First-principles data

FeB2 (space group Pnma), +2% biaxial strain in the (010) plane; PET-OMat-S+D3(BJ) (machine-learned potential); energy relative to the unstrained cell 11.57 meV/atom; mean in-plane stress, positive in tension 12.66 GPa
ordered AgCl<sub>0.5</sub>Br<sub>0.5</sub> (space group #166), (0001)-plane biaxial strain: +1.5%; revPBE+D3(BJ); energy relative to the unstrained cell 0.675 meV/atom; mean in-plane stress, positive in tension 0.339 GPa